Within r2SCAN meta-GGA, MoVTi2C4 [P2/m] is found to have a calculated bandgap energy of 0.0 eV.